r2SCAN+rVV10 run on Pb4SnTe5 (space group I4/mmm) finished: formation energy = -0.45 eV per atom
hybrid DFT (HSE06) run on yttrium selenide fluoride (space group P6_3/mmc, #194) finished: formation energy = -3.10 eV per atom
SevenNet-l3i5+D3(BJ) (machine-learned potential) run on Ag2TeSO6 (space group Cm, #8) finished: formation energy = -0.70 eV per atom
DFT (r2SCAN) run on Zn2Pd8Sb (space group C2/m, #12) finished: formation energy = -0.40 eV per atom
rVV10 run on Nb3ReSe8 (space group Cm) finished: formation energy = -0.70 eV per atom
PET-OMat-S (machine-learned potential) run on CrLiRb2I6 (space group P-3m1, #164) finished: formation energy = -1.14 eV per atom
r2SCAN+D3(BJ) run on ordered Sb2Se0.25S1.25Te1.5 (space group Cm, #8) (remark: doubtful: it includes the strain energy of another functional's geometry) finished: formation energy = -0.17 eV per atom
DFT (PBEsol) run on Nb3Ti3C2As2 (space group Cm, #8) finished: formation energy = -0.85 eV per atom